Task: estimate the PBEsol on HSE06 geometries result for a Sn–Li defect pair (Sn$_\text{Ga}$–Li$_\text{Ga}$) in α-GaN (charge 0, spin 1/2, about C1 symmetry, nucleus: Li with 4 N at 1.94 to 2.34 Å, part of the defect, 2.34 Å from the atom with the most spin).
Answer: isotropic ⁷Li hyperfine coupling a -4.55 MHz, axial ⁷Li hyperfine coupling b (A∥ = a + 2b) 1.88 MHz, quadrupole coupling eQVzz/h of ⁷Li -0.28 MHz and net spin on the atom (in its Voronoi cell) 0.019 electrons

Q: What does DD-PBE0 on HSE06 geometries give for N on O's site next to interstitial Li in β-Ga2O3 [C2/m] (charge +1, spin 1/2, on the O site with 3 Ga at a mean 1.87 Å, about C1 symmetry, nucleus: Li with 4 O at 1.74 to 2.22 Å and 2 Ga at 2.30 to 2.36 Å, part of the defect, 4.63 Å from the atom with the most spin)?
A: The isotropic ⁷Li hyperfine coupling a is 0.21 MHz, the axial ⁷Li hyperfine coupling b (A∥ = a + 2b) is 0.32 MHz, the quadrupole coupling eQVzz/h of ⁷Li is -0.42 MHz and the net spin on the atom (in its Voronoi cell) is 0.000 electrons.

Task: estimate the HSE result for a Li–Ca defect pair (Li$_\text{i}$–Ca$_\text{Hf}$) in monoclinic HfO$_2$ (charge 0, spin 1/2, about C1 symmetry, nucleus: Li with 4 O at 1.88 to 1.99 Å, 1 Ca at 2.34 Å and 1 Hf at 2.61 Å, part of the defect, 3.93 Å from the atom with the most spin) (remark: this charge is never the stable one).
Answer: isotropic ⁷Li hyperfine coupling a -0.12 MHz, axial ⁷Li hyperfine coupling b (A∥ = a + 2b) 0.37 MHz, quadrupole coupling eQVzz/h of ⁷Li -0.45 MHz, field-gradient asymmetry η 0.30 and net spin on the atom (in its Voronoi cell) 0.000 electrons